DFT results

| Compound | Space group | Case | Method | Remark | Result |
|---|---|---|---|---|---|
| a-In–Ga–Zn–O with cation ratio In:Ga:Zn = 1:1:4 | - | Ga atom (bonded to 4 O at 1.79 to 1.87 Å), sample 1, generated by quenching, no defect introduced | r²SCAN | such values missed their lab check; a learned potential made the glass | ⁷¹Ga C_Q -13.5 MHz; quadrupolar asymmetry 0.62 |
| non-crystalline HfO2 with 6.7 surface OH groups per square nanometer | - | bis(ethylcyclopentadienyl)ruthenium adsorbed on a full inhibitor layer of aniline (bound by aniline + OH* → C6H6N* + H2O; 4.2 per nm²), less one molecule per cell,, lateral cell area: 1.19 nm² | ωB97M-V//r2SCAN+rVV10 | not checked against measurements; one patch of a glass that a learned potential made | molecular adsorption energy (negative if bound) -0.94 eV |
| wurtzite GaN | P63mc | Rh on Ga's site | r2SCAN with HSE06 band edges | - | highest stable charge state 2 e; minimum stable charge q_min -1 e |
| OH-terminated m-ZrO2(-111) (4.5 bridging OH nm⁻²) | - | S atom (in C4H9S; bonded to C, and to Zr of the surface; accepting an H bond from O) of reacted BuSH (split into C4H9S (on Zr) and H (on O)), areal coverage of 0.75 per square nanometer | PBEsol ΔSCF on r2SCAN+rVV10 geometries | its lab check passed, but had no case like this; other products may be lower | S 2p3/2 XPS binding energy referred to the vacuum level of the surface before adsorption and calibrated to a single measured peak 165.99 eV |
| bare Si(100), with buckled dimers (p(2×2)) | - | C atom (bonded to H and 2 C, and to Si of the surface) of intact adsorbed Pt(MeCp)Me3, coverage 0.85 per nm² | PBEsol ΔSCF on r2SCAN+rVV10 geometries | its lab check passed, but had no case like this; partly dissociated, with a bond stretched by over 18%; at best metastable, as a reacted form is lower | C 1s XPS binding energy referred to the vacuum level of the surface before adsorption and calibrated to a single measured peak 289.56 eV |
| 4H-carborundum | #186 | point defect Rh_i, total magnetic moment 2 μB for q = +1 and 1 μB for q = 0, metastable configuration at q = 0 | DD-r2SCAN | the spin is unsure; such values missed their lab check | classical (Franck-Condon) emission energy for radiative electron capture at charge +1 0.63 eV; E_abs for electron photoemission to the conduction band from q = 0 (vertical) 2.79 eV; vertical transition energy for radiative hole capture, initial charge state 0 0.71 eV; vertical photoionization energy for hole emission from charge state +1 2.87 eV |
| Gd-substituted AlN in the layered hexagonal phase, kept flat, with Gd at 8.33% cation-site occupancy | - | on a wurtzite-phase (0001) template at +1% epitaxial strain, single quasirandom Al44Gd4N48 supercell | GGA-PBEsol | not checked against measurements | relative energy with respect to the wurtzite film 314.1 meV per formula unit |
| a proton bound to O at the 180° domain wall on (010) in polar orthorhombic (Pca21) ZrO2 | - | with the tetragonal pattern kept and the polar layers in register, charge +1, defect at (0.25, 0.75, 0.25) of the non-polar parent's cell, 3-fold O site, one defect per 54 Å² of wall | PBEsol on r2SCAN+rVV10 geometries | not checked against measurements; the proton changes its anion as the wall passes; the wall slides freely from some places; a lower form on the path isn't counted; uncorrected for its images' field, which can attract the wall | trapping energy of the defect at the domain wall, positive if attractive -0.008 eV |
| the gas-phase dissociative electron attachment e⁻ + SeF2 → SeF⁻ + F | - | - | r2SCAN-D4//ωB97X-D3(BJ) | not checked against measurements | thermochemical reaction threshold ΔE(0 K) 1.40 eV |
| an O vacancy holding one H in amorphous In-Sn-Zn oxide (In:Sn:Zn = 3:1:2) | - | 10 sampled sites that can trap electrons, Fermi level at the conduction band minimum | HSE06 (relaxed in HSE06) | a learned potential made the glass; not checked against measurements | site fraction with stable q = +1 100 % |
| CH2CCH2 adsorbed on Si-terminated NiSi2(111) | - | - | optB88-vdW//rev-vdW-DF2 | the same calculation in rev-vdW-DF2 missed its lab check | energy of adsorption (negative = exothermic) -1.99 eV; formation energy w.r.t. CH4(g) + H2(g) 2.66 eV |
| elementary step AlCl3F* → AlCl2F* + Cl* at the Al/Ir-terminated (110) surface of IrAl | - | - | r2SCAN+rVV10//rev-vdW-DF2 | this method puts whole depositions too far uphill | reaction energy E_rxn, non-interacting separate adsorbates -0.44 eV |
| amorphous oxide of In and Ga in the atomic ratio 2:1 | - | In atom (neighbours O at 2.14, 2.15, 2.17, 2.19 and 2.21 Å; nearest metal Ga at 3.31 Å; 4.74 Å from the defect) at an O vacancy (charge +1; the missing O was bonded to 3 In; nearest metals In at 1.9 Å, In at 2.1 Å, In at 2.3 Å, In at 3.4 Å and In at 3.4 Å) | r²SCAN | a learned potential made the glass; this form is never the stable one in HSE06 | s contribution to the local spin moment in the PAW sphere 0.006 electrons; p-electron spin moment of the atom within its PAW sphere 0.003 electrons; l = 2 spin population in the atom's PAW augmentation sphere 0.001 electrons |
| gas-phase reaction In(OEt) → InH + MeCHO | - | - | ωB97M(2)//PBE0-D3(BJ) | not checked against measurements | ΔH(298 K) of reaction 165.3 kJ/mol |
| zinc-blende AlAs | F-43m | interstitial Fe, neutral, 2 unpaired electrons, 1e20 defects/cm³, 300 K, relaxation-time approximation | r2SCAN + T-matrix and Boltzmann transport | this method missed its lab check; leaves out scattering by the defect's spin or reorientation | cut-off frequency below which phonon modes account for 50% of the lattice heat conduction 1.9 THz; phonon mean free path Λ corresponding to a normalized cumulative thermal conductivity of 50% 250 nm |
| first transition state in the aqueous cleavage of the Si-C bond of Si(OH)3-CH2OH (a cluster model of a low-k film, as made or after a plasma) by water | - | 3 further explicit waters, in pure water, associative path; at this point: Si-O forms and 2 H transfers | B3LYP-D4/C-PCM | - | Si(central)–C(leaving) bond length 1.907 angstrom; imaginary frequency magnitude 672 1/cm; Si-O distance (forming bond) 1.826 angstrom; forming bond–leaving group bond angle 88 ° |
| Sc-substituted AlN (layered hexagonal, no buckling allowed, 41.7 cation% Sc in total, packed plane by plane into adjoining basal planes) | - | no external stress, supercell composition Al28Sc20N48 | LDA | not checked against measurements | total energy relative to the wurtzite structure -32.4 meV per formula unit |
| Ru(acac)2 adsorbed on Al-terminated RuAl(100) | - | acac: acetylacetonate | optB88-vdW//rev-vdW-DF2 | the same calculation in rev-vdW-DF2 missed its lab check | energy of formation from Ru(s), CH4(g), H2O(g) and H2(g) 5.71 eV |
| surface reaction CH3C_ads → CH3_ads + C_ads over Mo(110) | - | - | non-spin-polarized r2SCAN+rVV10//rev-vdW-DF2 | the same calculation in rev-vdW-DF2 missed its lab check; these minima needn't be the lowest | ETS − E_min, with min the local minimum just before the transition state 1.501 eV; barrier of the reverse reaction from the nearest minimum on the product side of the transition state 1.371 eV |
| Al(acac)Cl adsorbed on Al-terminated θ-CuAl2(001) | - | acac: acetylacetonate | rev-vdW-DF2 | the surface itself rearranges | shortest Al-Al bond length at the adsorbate/surface interface 2.57 angstrom; d(O_ads–Al_surf), shortest 1.85 angstrom; d(C_ads–Al_surf), shortest 2.10 angstrom; maximum C-C bond length within the adsorbate 1.52 angstrom; length of the longest Al-O bond within the adsorbed species 1.88 angstrom; length of the longest C-O bond within the adsorbed species 1.52 angstrom |
| thermal ALD of TiAl on Al-terminated γ-TiAl(110) from Ti(CH3CH(CH3)O)4, then Al(CH3)3 | - | doses: 10 Pa for 2 s then 100 Pa for 10 s, with 5 s purges | a mean-field microkinetic model on r2SCAN+rVV10//rev-vdW-DF2 (worse than guessing on published processes) | this model missed its lab check; the model has no sink for the precursor's carbon, so any that stays limits growth; saturation is unsure, as dense layers rebuild the surface; the slab's lower magnetic state isn't used; no growth of TiAl, with solid Al2O3 favoured; that may be false, as this functional puts deposition too far uphill; the co-reactant alone keeps depositing its own metal | net GPC (Al, 300 °C) 0.81 atoms/nm²; net GPC (Ti, 300 °C) 0.00 atoms/nm² |
| pair of neutral He and Xe atoms in vacuum | - | lowest-energy electronic solution found | scalar-relativistic r2SCAN | - | E_HOMO at R = 1.4 Å -4.42 eV; E_HOMO at R = 1.5 Å -5.06 eV; E_HOMO at R = 1.6 Å -5.68 eV; E_HOMO at R = 1.8 Å -6.71 eV; E_HOMO at R = 2 Å -7.44 eV; E_HOMO at R = 2.2 Å -7.91 eV |
| (100)-oriented HfF4 surface | - | ligand transfer F* + Hacac → acac* + HF, which hands acac to a top Hf atom (originally bonded to 6 F), lateral cell area of 1.52 nm² | HSE06-D3(BJ)//r2SCAN+rVV10 | r2SCAN+rVV10 missed its lab check on barriers | energy barrier from the adsorbed state 0.66 eV; TS energy relative to separated reactants -1.24 eV; reverse barrier from the adsorbed products 0.22 eV; Ea,overall (largest rise from any state to a later one, incl. desorption) 0.76 eV |
| gaseous tetrakis(diethylamido)titanium (Ti(NEt2)4) | - | Ti atom (bonded to 4 N), isolated-molecule calculation | r2SCAN ΔSCF on r2SCAN+rVV10 geometries | its calibration, in a metal, may not carry over; less sure for a transition metal in a compound | Ti 2p3/2 ionization potential (IP, relative to vacuum, aligned to one experimental line) 460.38 eV |